Simulation summary

[PBEsol on HSE06 geometries] hexagonal lanthanum sesquioxide (space group P-3m1), substitutional silicon on the lanthanum site adjacent to the lanthanum vacancy (SiLa–VLa), charge -1, spin 1/2, about C1 symmetry, nucleus: La with 7 O at 2.35 to 2.99 Å, 4.15 Å from the atom with the most spin (remark: this charge is never the stable one; the isotropic part lacks core polarization): ¹³⁹La Fermi contact hyperfine coupling = -1.30 MHz, lanthanum-139 axial hyperfine parameter b (with A∥ = a + 2b) = 4.50 MHz
[r2SCAN on HSE06 geometries] monoclinic hafnium(IV) oxide (space group P21/c), substitutional lanthanum on the hafnium site adjacent to substitutional zirconium on the hafnium site (LaHf–ZrHf), spin-3/2 center with charge +2 and roughly C1 symmetry: N↑ − N↓ summed over all Hf atoms = -0.09 electrons, N↑ − N↓ summed over all La atoms = 0.04 electrons, N↑ − N↓ summed over all O atoms = 3.07 electrons, N↑ − N↓ summed over all Zr atoms = -0.02 electrons
[DFT (r2SCAN)] a-InZnO (In:Zn = 1:5), Zn atom (bonded to 4 O; 3.56 Å from the defect) at an O vacancy holding two H (charge 0; as two H on metals; the missing O was bonded to 4 Zn; nearest metals Zn at 1.9 Å, Zn at 1.9 Å, Zn at 2.3 Å, Zn at 2.4 Å and Zn at 3.1 Å) (remark: not checked against measurements; a learned potential made the glass; with the core hole its sign may differ): Zn 1s BE shift (initial state only) vs. mean Zn BE of the defect-free film = 0.00 eV, Zn 1s binding energy shift without final-state effects, relative to the same atom in the absence of the defect = -0.08 eV
[rev-vdW-DF2//r2SCAN+rVV10] F-Si(110) surface with each top Si atom singly terminated, etch step Cl2(g) → Cl (on a further Si and its neighbour Si) + Cl (on the site's own Si), with the surface's Si-Si parted (the first reaction of Cl2 near the Si-Si chain bond of (*Si)(*SiF)2SiF), periodic slab with a lateral area of 1.25 nm² (remark: not checked against measurements): reactant adsorption energy (negative if bound) = -0.23 eV, ΔE (separated reactants → product) = -0.93 eV
[ωB97M-V//ωB97X-D3(BJ)] gas-phase dissociation Co(CO)2(NO)(thf)⁺ → Co(CO)2(NO) + THF⁺, thf: tetrahydrofuran (remark: not checked against measurements; spin-contaminated): dissociation energy D_0 = 3.59 eV
[rev-vdW-DF2] bilayer of H-MoSTe (Te-Mo-S from the bottom) on H-MoSTe (S-Mo-Te from the bottom) in AbA AbA stacking, stacking written from the bottom layer up, anion sites capitalized (remark: not checked against measurements; sensitive to the choice of valence shells): ΔE relative to AbA BcB stacking = 67.86 meV per unit cell, spacing of the atomic planes bounding the van der Waals gap = 4.177 Å
[hybrid DFT (HSE06)] bixbyite In2O3 (space group Ia-3), N on O's site next to Zn on In's site, charge +3, spin 1/2, on the In site with 6 O at a mean 2.19 Å, about C1 symmetry, nucleus: In with 5 O at 2.07 to 2.17 Å, 3.69 Å from the atom with the most spin (remark: the sign means little, as η is near 1): quadrupolar coupling constant CQ of ¹¹⁵In = -192 MHz, EFG asymmetry (Vxx − Vyy)/Vzz = 0.91
[DFT (r2SCAN)] Ta (elemental tantalum) (space group Im-3m), Ar bound to a monovacancy, Ar coordinated by 9 Ta: Ar Bader charge = -0.36 e, Ar Bader volume = 15.7 Å3
[DFT (r2SCAN)] low-density a-InGaZnO4 (ρ = 5.53 g/cm³), 13 O atoms (those within 4 Å of the defect) at an O vacancy holding one H (charge -1; as H on metal; the missing O was bonded to 1 Ga and 2 Zn; nearest metals Zn at 1.2 Å, Zn at 1.8 Å, Ga at 1.9 Å, Zn at 3.3 Å and Ga at 3.8 Å) (remark: not checked against measurements; a learned potential made the glass; it may ionize in a larger cell; metals trap two of the electrons, and in HSE06 such forms are almost never as stable as charge +1; without the cell's charged background, about 0.2 eV higher per unit of positive charge): initial-state contribution to the mean oxygen 1s binding-energy shift from the same atoms in the absence of the defect = -0.11 eV
[DFT (PBEsol)] α-cristobalite SiO2(101) with 4.9 single silanols per nm², band of the rock of CH3 bonded to Si (the 3rd highest in wavenumber of 3 such; one mode per cell) at the reacting site before the step O-SiMe3* + ZnEt2 → O-ZnEt* + SiMe3Et (earlier: SiMe3(NMe2) binds at O-H and loses NMe2 as HNMe2), 1.6 nm² cell (remark: not checked against measurements; less sure, as it couples to atoms that were held; rough, from few k-points): infrared intensity per cell, sum of the two in-plane polarizations = 1.4 km/mol
[PBEsol on r2SCAN geometries] amorphous Cu50Zr50 with one Zr atom replaced by Ge, sample mean, one value per site (remark: not checked against measurements; a learned potential made the glass; only 1 site gave a value): substitutional defect formation energy (bulk Ge and bulk Zr reservoirs) = -0.40 eV
[ωB97M-V/C-PCM//B3LYP-D4] acid hydrolysis of the Si–O bond in the SiO2 cluster model Si(OH)F2-OSiH3 by aqueous H3O⁺, 4 added explicit waters, c(etchant) = 1 mol/L, along the associative path (remark: this method missed its lab check; the change with temperature is unreliable; probably too high, as the hydronium must stay beside the bond): log10(k_Eyring/s⁻¹) per bond at 80 °C with 1 mol/L etchant = 1.0, log10(k_Eyring/s⁻¹) per bond at 160 °C with 1 mol/L etchant = 1.3
[PBEsol on HSE06 geometries] Al2O3 on (0001) GaN, N dangling bond (backed by three Ga) with O in place of the N (charge 0; 1.2 Å into the GaN from the interface at the N face (000-1) of GaN; nearest its centre are O at 0.0 Å, Ga at 1.9 Å and Ga at 1.9 Å) in a stack (remark: atoms' shifts narrowly missed their lab check; one small model of the interface; the glass has partly ordered): defect-induced O 1s core-level binding-energy shift without final-state effects, for an individual atom 3.7 Å from the defect centre = -0.08 eV
[ωB97M-V//ωB97X-D3(BJ)] gas-phase protolysis Pt(CH3)2(cod) + (CH3)3CNH2 → Pt((CH3)3CNH)(CH3)(cod) + CH4, cod: 1,5-cyclooctadiene (remark: this method missed its lab check on transition metals' reaction enthalpies): ΔH_rxn at 298 K = -0.3 kJ/mol, ΔG of reaction at 100 °C and 1 bar = 18.3 kJ/mol, ΔG of reaction at 200 °C and 1 bar = 24.0 kJ/mol, ΔG of reaction at 300 °C and 1 bar = 29.8 kJ/mol, ΔG of reaction at 400 °C and 1 bar = 35.8 kJ/mol
[DFT (r2SCAN)] non-crystalline In–Ga–Zn oxide with [In]:[Ga]:[Zn] = 5:1:6, O atom (bonded to 2 In and 2 Zn; 2.91 Å from the defect) at an O vacancy holding one H (charge -1; as H on metal; the missing O was bonded to 1 In, 1 Ga and 2 Zn; nearest metals Ga at 1.5 Å, Zn at 1.9 Å, In at 2.0 Å, Zn at 2.7 Å and Zn at 2.8 Å) (remark: such values missed their lab check; a learned potential made the glass; it may ionize in a larger cell; metals trap two of the electrons, and in HSE06 such forms are almost never as stable as charge +1): ¹⁷O NMR quadrupolar coupling parameter C_Q = 1.33 MHz, electric-field-gradient (EFG) asymmetry η = 0.53
[DFT (PBEsol)] bare Ru(0001), band of the twist of CH2 bonded to C and three Ru (mixed with the rock of CH3 bonded to C; one mode per cell) at the reacting site before the step Et* → CH2=CH2* + H* (earlier: Et is adsorbed alone), 1.0 nm² cell (remark: such values missed their lab check in r2SCAN+rVV10): ω_harm = 1364 cm-1